Within r²SCAN, Li incorporated on the Al sublattice (Li_Al) in alpha-Al2O3 (R-3c, No. 167) (overall spin moment 2 μB when the defect charge is +2, 1 μB when it is +1) (remark: the spin is unsure; one charge would lose its carrier to a band; this method missed its lab check) is found to have a trap level Et − Ev (+1/+2) of -0.24 eV and a trap depth Ec − Et (+1/+2) of 7.40 eV.
Within r²SCAN+rVV10, a W atom (in CH3F4W; bonded to 4 F and C, and to O of the surface) of the adsorbed product of the step O-WF5* + AlMe3 → O-WMeF4* + AlMe2F (earlier: WF6 binds at O-H and loses F as HF) on (101) surface of α-cristobalite SiO2 with a single-silanol density of 4.9 nm⁻² (adsorbate coverage of 0.61 per nm²) (remark: the product may have lower forms) is found to have a minimum bond distance r_min(W–F) of 1.85 angstrom, a longest W-F bond distance of 1.90 angstrom, a W–C bond length of 2.11 angstrom, a length of the W-O bond to the substrate of 1.83 angstrom and a Δz above the uppermost heavy atom of the adsorbate-free surface of 1.8 angstrom.
Within ωB97M-V//r²SCAN+rVV10, CF adsorbed on the clean m-HfO2(-111) surface (coverage 0.76 per nm², reacted: split into C (on Hf and O) and F (on Hf), 1 C-F bond opened) (remark: not checked against measurements; other products may be lower) is found to have a reactive adsorption energy from the gas (negative if exothermic) of -3.78 eV.
the reaction H2* → 2 H* on Mo(110) precovered with 2.3 (EtCp) per nm² (1.75 nm² cell) was studied in optB88-vdW//rev-vdW-DF2 (remark: the same calculation in rev-vdW-DF2 missed its lab check on clean surfaces' barriers; the saddle has no imaginary mode on a rigid slab; the saddle is mainly another motion than the bond's breaking; the clean surface's cell may differ in width), where its ETS(covered) − ETS(clean), both relative to the gas phase equals 0.17 eV.
Within rev-vdW-DF2, the dissociation of adsorbed Rh(cod)(Cp) into adsorbed Rh(cyclo[CCHCHCHCH])(cod) and adsorbed H on Rh(211) (cod: 1,5-cyclooctadiene) (remark: this method missed its lab check; an adsorbate's ring lies on the surface, and has nearly left its metal) is found to have an ETS − EIS, with the adsorbed reactant as initial state of 0.47 eV.
interstitially incorporated Ge close to where the HfO2/SiO2 stack meets a strained Si0.75Ge0.25(001) layer pseudomorphic to Si (0.3 Å into the Si0.75Ge0.25 from interface 4, the lower (001) face of Si0.75Ge0.25 against SiO2, bonded to 3 Ge + 2 Si at charge +2, bonded to 1 Ge + 1 H + 1 Si at charge -1) was studied in HSE06 (remark: one site in one model; one charge is only metastable; the defect moves or rebonds away from this site; this method missed its lab check; includes rebonding), where its ET,vert(-1→0) − EV(Si0.75Ge0.25) equals 1.00 eV, its lattice relaxation energy following the vertical -1 → 0 transition equals 0.45 eV and its configuration-coordinate difference ΔQ between the 0 and -1 charge states equals 10.4 amu^½ Å.
Within r²SCAN, an ordered alloy with In on 1 of 16 W sites in W (Im-3m) (neutral W15In cell of symmetry Pm-3m, in tension along [100], other stresses relaxed) is found to have a true tensile stress at 1% strain of 3.65 GPa, a true tensile stress at 2.5% strain of 8.64 GPa, a true tensile stress at 5% strain of 15.6 GPa, a true tensile stress at 7.5% strain of 20.4 GPa, a true tensile stress at 10% strain of 22.9 GPa and a true tensile stress at 12.5% strain of 24.1 GPa.
interstitial Zr in amorphous Ru70Ta30 (initially placed in the largest voids and relaxed, averaged over sites) was studied in RPBE on r²SCAN geometries (remark: the same calculation in r2SCAN missed its lab check; a learned potential made the glass; single hops understate the barrier to diffusion), where its lowest single-hop migration barrier equals 1.90 eV.
the aqueous oxidation of the Ge-Si bond of Ge(OH)2F-SiH3 (a cluster model of SiGe) by HO2⁻ (3 further explicit waters, etchant at 1 mol/L, multistep oxidation) was studied in LC-ωPBE-D3(BJ)/SMD//B3LYP-D4 (remark: this method missed its lab check), where its Gibbs energy of the second transition state relative to the separated reactants (Si-O forms and Ge-O breaks, 25 °C) equals 18.3 kJ/mol, its relative free energy of the second intermediate (reference: separated reactants), bond not yet broken, 25 °C equals 14.5 kJ/mol and its Gibbs energy of the third transition state relative to the separated reactants (Ge-O forms, Ge-Si breaks, O-O breaks and H transfer, 25 °C) equals 30.2 kJ/mol.
The reaction HBr(g) → HBr(surface, split or whole) on initially clean SrO-terminated tetragonal SrTiO3(001) slab with 9.9 HBr per square nanometre adsorbed (cell area 1.21 nm²) was studied in RPBE//r²SCAN+rVV10 (remark: not checked against measurements; a lower structure may exist; a rebuilt layer, which a real surface needn't reach), where its average ΔE of reaction over the coverage range from zero to the present coverage equals -1.43 eV and its mean ΔE_rxn from 7.4 nm⁻² up to this coverage equals -0.97 eV.
Within harmonic transition-state theory on r²SCAN+rVV10//rev-vdW-DF2, the reaction SiFN(CH3)2* → N(CH3)2* + SiF* on Co/Si-terminated CoSi2(110) (remark: the same calculation in rev-vdW-DF2 missed its lab check on barriers; the surface itself rearranges) is found to have a log10 of the forward rate constant in s⁻¹ at 200 °C of 8.5, a log10 of the forward rate constant in s⁻¹ at 300 °C of 9.4 and a log10 of the forward rate constant in s⁻¹ at 400 °C of 10.1.
Within r²SCAN, vacancy-assisted Mn migration in NbN (P-6m2, No. 187) (on the N sublattice, in a pair with one N vacancy) (remark: not checked against measurements) is found to have an impurity–vacancy binding energy (positive if attractive) of 0.51 eV.
the elementary step Hf(NH3)I2* → HfI2* + NH3* on HfN(100) with mixed Hf/N termination was studied in optB88-vdW//rev-vdW-DF2 (remark: the same calculation in rev-vdW-DF2 missed its lab check), where its ETS − EIS, with the adsorbed reactant as initial state equals 0.64 eV.
Within r²SCAN+rVV10//rev-vdW-DF2, the reaction CH3OH* → CH3O* + H* on Ir(211) precovered with 1.6 (EtCp) per nm² (1.82 nm² cell) (remark: the same calculation in rev-vdW-DF2 missed its lab check on clean surfaces' barriers; any barrier to entering the layer is left out) is found to have an ETS relative to the gas-phase reactant of -0.49 eV.
Within DD-r²SCAN, Co on La's site in hexagonal La2O3 (P-3m1) (net spin 3 μB at charge -1 and 2 μB at charge -2, in a metastable form at charge -2) (remark: it has rearranged away from the named sites; the carrier changes its orbital on the way; a real capture probably passes through an excited state; one vibration describes it poorly; from an extrapolated curve; such barriers missed their lab check, and real ones can be far lower) is found to have a ΔEb for electron capture, q = -1 (classical, from potential energy curves along the configuration coordinate) of 0.03 eV and a Marcus activation energy for electron capture by the defect in charge state -1 of 0.03 eV.
Si–Si bond oxidation by H2O2 in the presence of HCl in water (Si(SiH3)2F-SiH3 cluster model of Si) (3 extra explicit H2O, preassociated etchant at 1 mol/L, concerted oxidation) was studied in ωB97M-V/C-PCM//B3LYP-D4 (remark: this method missed its lab check; the change with temperature is unreliable), where its log10 of the pseudo-first-order Eyring rate constant per bond in s⁻¹ at 80 °C and 1 mol/L preassociated etchant equals -5.7.
Migration of the Be interstitial in VN (P-6m2, No. 187) was studied in r²SCAN, where its net atomic charge of Be from Bader analysis, lowest-energy state equals 1.31 e, its magnetic moment of the beryllium atom in the minimum-energy configuration equals 0 μ_B, its relaxation volume in the lowest-energy state equals 6.3 Å3 and its shortest Be-N distance in the lowest-energy state equals 1.59 angstrom.
An O atom (bonded to 2 In and 2 Zn; to 1 In and 3 Zn without the defect; 2.72 Å from the defect) at an O vacancy with one H 3.9 Å away (charge -1; as H on metal; the missing O was bonded to 1 In and 3 Zn; the metals nearest to the vacant site are In at 1.7 Å, Zn at 1.8 Å, In at 2.4 Å, In at 2.5 Å and Zn at 3.2 Å) in amorphous In-Zn oxide (In:Zn = 1:2) was studied in LAK on r²SCAN geometries (remark: such values missed their lab check; a learned potential made the glass; it may ionize in a larger cell; metals trap two of the electrons, and in HSE06 such forms are almost never as stable as charge +1; includes a lasting rearrangement of the glass; the sign means little, as η is near 1), where its ¹⁷O quadrupolar coupling constant C_Q equals 1.94 MHz.
The band of the antisymmetric Si-C stretch of CH3 bonded to Si (mixed with the rock of CH3 bonded to Si; 2 modes per cell) at the reacting site after the step O-H* + SiMe3(NMe2) → O-SiMe3* + HNMe2 on Si(111) with each topmost Si atom capped by a single OH group (simulation cell of 1.2 nm²) was studied in PBEsol (remark: not checked against measurements; an idealized termination; the product may have lower forms), where its infrared intensity I⊥ (per cell, field perpendicular to the surface plane) equals 0.1 km/mol.
A Zn atom (bonded to 4 O; 3.48 Å from the defect) at an O vacancy (charge +2; the missing O was bonded to 1 Ga and 2 Zn; nearest metals Zn at 1.8 Å, Zn at 1.8 Å, Ga at 2.9 Å, Zn at 3.1 Å and Zn at 3.5 Å) in amorphous gallium-zinc oxide (1:5 Ga:Zn) was studied in r²SCAN (remark: such values missed their lab check; a learned potential made the glass), where its C_Q(⁶⁷Zn) equals 19.8 MHz and its EFG tensor asymmetry equals 0.43.
Within r²SCAN, Zr on W's site in amorphous Ru46W28N26 (mean over sites) (remark: not checked against measurements; a learned potential made the glass; only 2 sites gave a value; sites were chosen for an easy hop of the host's atom) is found to have an E_bind to an adjacent W vacancy (> 0 for attraction) of -0.10 eV, an energy barrier for hopping into an adjacent W vacancy of 0.66 eV and an Ea(vacancy hop) − Ea(W self-hop), from barrier difference minus vacancy binding of -0.54 eV.
Within PBEsol ΔSCF on HSE06 geometries, a C atom (bonded to 4 Si at 1.86 to 1.90 Å; 3.2 Å from the defect's centre; 0.7 Å into the 4H-SiC from the interface at the C face (000-1) of 4H-SiC) at Si on C's site (charge 0; 0.4 Å into the 4H-SiC from the interface at the C face (000-1) of 4H-SiC) in a stack of SiO2/4H-SiC structure with polar interfaces (remark: atoms' shifts narrowly missed their lab check; one small model of the interface) is found to have a C 1s core-level shift relative to the mean binding energy inside defect-free 4H-SiC of 0.09 eV, a C 1s core-level shift in the initial-state approximation, relative to the average for atoms inside the 4H-SiC in the absence of the defect of -0.06 eV and a final-state term of ΔBE(C 1s) vs. avg. BE inside defect-free 4H-SiC of 0.15 eV.
Within r²SCAN+rVV10, the etch step (*Si)2(*SiH)Ge(OH) + H2O(g) + H2O(g) → (*Si)2Ge(OH)2 + *SiH2 + H2O(g) (H2O breaking the Ge-Si dimer bond, with a second H2O as the proton's relay) on H-terminated Si0.5Ge0.5(100)-(2×1) with one H per dimer atom (Ge site, starting coordination 1 O (1.81 Å) + 3 Si (2.40, 2.41, 2.46 Å), rupture of the 2.46 Å bond, lateral cell area 1.22 nm²) (remark: one random arrangement of the alloy) is found to have a shift in the out-of-plane dipole per cell relative to the pre-step surface (positive toward vacuum, after reaction and loss of any volatile product) of 0.11 e Å.
An O atom (bonded to 2 Ga and 1 Zn; 2.79 Å from the defect) at an O vacancy holding one H (charge -1; as H on metal; the missing O was bonded to 3 Ga; nearest metals Ga at 1.8 Å, Ga at 1.8 Å, Ga at 2.5 Å, Ga at 3.4 Å and Ga at 3.7 Å) in amorphous gallium-zinc oxide (5:1 Ga:Zn) was studied in LAK on r²SCAN geometries (remark: such values missed their lab check; a learned potential made the glass; metals trap two of the electrons), where its ¹⁷O quadrupolar coupling constant C_Q equals 5.63 MHz.